Simulation summary

GaAs, Fe_{Ga} center, neutral charge state, spin moment 5 μB, defect density 1×10²⁰ cm⁻³, within the RTA at 300 K by PBEsol (partly with r2SCAN force constants) + T-matrix and Boltzmann transport (remark: the same calculation in r2SCAN missed its lab check; leaves out scattering by the defect's spin or reorientation; the change in the bonds probably reaches beyond the atoms calculated) → ν at 50% cumulative κL 1.5 THz, MFP at the 50% point of the phonon thermal conductivity accumulation function 200 nm
β-Si3N4, S_{N} center, 1 × 10²⁰ cm⁻³ defects of charge +1 on N sites (Wyckoff 2c, threefold axis), at 300 K within the relaxation time approximation, without scattering by free carriers by HSE06 (partly with r2SCAN force constants) + T-matrix and Boltzmann transport (remark: the same calculation in r2SCAN missed its lab check on dopants that give free carriers; the defect's scattering is probably a little low; this method makes the pure crystal's conductivity far too high) → ν at 50% cumulative κL 3.6 THz, MFP at the 50% point of the phonon thermal conductivity accumulation function 410 nm
MgO, C_{O} center, defect charge -2, conc. 1E20 cm-3, temp. 300 K, relaxation-time approx., w/o free-carrier scattering by PBEsol (partly with r2SCAN force constants) + T-matrix and Boltzmann transport (remark: the same calculation in r2SCAN missed its lab check on dopants that give free carriers; the defect's scattering is probably a little low) → ν at 50% cumulative κL 5.8 THz, MFP at the 50% point of the phonon thermal conductivity accumulation function 40 nm
zinc-blende Ge0.5Si0.5 [F-43m], Zn_{i} center, ordered structure, neutral defects at 1 × 10²⁰ cm⁻³, 300 K, RTA by HSE06 (partly with r2SCAN force constants) + T-matrix and Boltzmann transport (remark: the same calculation in r2SCAN missed its lab check; from a small supercell, whose images affect the defect strongly; the real, disordered material conducts heat much less well) → ν at 50% cumulative κL 1.4 THz, MFP at the 50% point of the phonon thermal conductivity accumulation function 970 nm
diamond (C), Cd_{C} center, defect density 1e20 cm-3, +1 charge state, 3 unpaired spins, 300 K, BTE-RTA, electron-phonon scattering not included by r2SCAN + T-matrix and Boltzmann transport (remark: this method missed its lab check on dopants that give free carriers; leaves out scattering by the defect's spin or reorientation) → ν at 50% cumulative κL 12 THz, MFP at the 50% point of the phonon thermal conductivity accumulation function 170 nm
Ge, Au_{i} center, defect charge +1, conc. 1E20 cm-3, temp. 300 K, relaxation-time approx., w/o free-carrier scattering by PBEsol (partly with r2SCAN force constants) + T-matrix and Boltzmann transport (remark: the same calculation in r2SCAN missed its lab check on dopants that give free carriers; the host's gap nearly or wholly closes in this functional; rough, as an atom is too loosely held to be harmonic; sensitive to a small gap between the defect's levels) → ν at 50% cumulative κL 0.86 THz, MFP at the 50% point of the phonon thermal conductivity accumulation function 440 nm
sapphire (Al2O3), Fe_{Al} center, neutral charge state, spin moment 5 μB, defect density 1×10²⁰ cm⁻³, within the RTA at 300 K by HSE06 (partly with r2SCAN force constants) + T-matrix and Boltzmann transport (remark: the same calculation in r2SCAN missed its lab check; leaves out scattering by the defect's spin or reorientation) → ν at 50% cumulative κL 4.5 THz, MFP at the 50% point of the phonon thermal conductivity accumulation function 53 nm
monoclinic HfO2 [P21/c], Zr_{Hf} center, 1e20 neutral defects per cm³ at 300 K, in the relaxation time approximation by PBEsol (partly with r2SCAN force constants) + T-matrix and Boltzmann transport (remark: the same calculation in r2SCAN missed its lab check; the host's anharmonic force constants fit less well than usual) → ν at 50% cumulative κL 2.3 THz, MFP at the 50% point of the phonon thermal conductivity accumulation function 43 nm
4H-SiC [P63mc], interstitial O, 4H polytype, charge -2, no free-carrier scattering, 1e20 defects/cm³, 300 K, relaxation-time approximation by HSE06 (partly with r2SCAN force constants) + T-matrix and Boltzmann transport (remark: the same calculation in r2SCAN missed its lab check on dopants that give free carriers; the defect's scattering is probably a little low) → ν at 50% cumulative κL 3.8 THz, MFP at the 50% point of the phonon thermal conductivity accumulation function 940 nm
InP, Hf_{In} center, defect charge +1, conc. 1E20 cm-3, temp. 300 K, relaxation-time approx., w/o free-carrier scattering by HSE06 (partly with r2SCAN force constants) + T-matrix and Boltzmann transport (remark: the same calculation in r2SCAN missed its lab check on dopants that give free carriers; the defect's scattering is probably a little low) → ν at 50% cumulative κL 1.3 THz, MFP at the 50% point of the phonon thermal conductivity accumulation function 330 nm
wurtzite AlN [P63mc], Se on N's site, charge +1, no free-carrier scattering, 1e20 defects/cm³, 300 K, relaxation-time approximation by r2SCAN + T-matrix and Boltzmann transport (remark: this method missed its lab check on dopants that give free carriers; the defect's scattering is probably a little low) → ν at 50% cumulative κL 3.3 THz, MFP at the 50% point of the phonon thermal conductivity accumulation function 170 nm
BN [F-43m], interstitial Ni, neutral, 1e20 defects/cm³, 300 K, relaxation-time approximation by HSE06 (partly with r2SCAN force constants) + T-matrix and Boltzmann transport (remark: the same calculation in r2SCAN missed its lab check) → ν at 50% cumulative κL 11 THz, MFP at the 50% point of the phonon thermal conductivity accumulation function 62 nm
Si, Rh_{Si} center, defect charge +1, conc. 1E20 cm-3, temp. 300 K, relaxation-time approx., w/o free-carrier scattering by HSE06 (partly with r2SCAN force constants) + T-matrix and Boltzmann transport (remark: the same calculation in r2SCAN missed its lab check on dopants that give free carriers; from a small supercell, whose images affect the defect strongly) → ν at 50% cumulative κL 1.5 THz, MFP at the 50% point of the phonon thermal conductivity accumulation function 1100 nm
GaP, H_{i} center, defect charge -1, conc. 1E20 cm-3, temp. 300 K, relaxation-time approx., w/o free-carrier scattering by PBEsol (partly with r2SCAN force constants) + T-matrix and Boltzmann transport (remark: the same calculation in r2SCAN missed its lab check on dopants that give free carriers; the defect's scattering is probably a little low; may not be converged in the phonon mesh) → ν at 50% cumulative κL 1.9 THz, MFP at the 50% point of the phonon thermal conductivity accumulation function 290 nm
beta-Ga2O3 [C2/m], Cu on Ga's site, octahedral Ga site, neutral, 2 unpaired electrons, 1e20 defects/cm³, 300 K, relaxation-time approximation by HSE06 (partly with r2SCAN force constants) + T-matrix and Boltzmann transport (remark: the same calculation in r2SCAN missed its lab check; leaves out scattering by the defect's spin or reorientation) → ν at 50% cumulative κL 2.2 THz, MFP at the 50% point of the phonon thermal conductivity accumulation function 76 nm
rhombohedral ZnInGaO4 [R3m], Hf_{Zn} center, ordered structure, +2 charge state, defect concentration 1×10²⁰ cm⁻³, 300 K, RTA, electron-phonon scattering neglected by r2SCAN + T-matrix and Boltzmann transport (remark: this method missed its lab check on dopants that give free carriers; the defect's scattering is probably a little low; the real, disordered material conducts heat much less well) → ν at 50% cumulative κL 1.3 THz, MFP at the 50% point of the phonon thermal conductivity accumulation function 240 nm